r²SCAN gives orthorhombic Y2W3O12 (space group Pbcn) an electronic permittivity by r2SCAN of 2.65.